Calculated properties

r2SCAN+rVV10 predicts that OsSe₆ (P2₁/c) has an energy of formation of 0.0 eV per atom.
r²SCAN predicts that Li₂Be₄SiP₂ (I4/mmm) has a density of 2.01 g/cm³, an energy above competing phases of 94 meV/atom and a cohesive energy of 3.66 eV/atom.
r²SCAN predicts that GaTiN₂ (Pnma) (remark: the magnetic order is undecided) has a net moment of 0.0 μB per atom.
r²SCAN gives P₃N₅ (P2₁/c) a shear modulus of 78 GPa and a Young's modulus of 177 GPa.